In4GeSb2S in I-42m / r2SCAN+rVV10+SOC / formation energy -0.24 eV atom⁻¹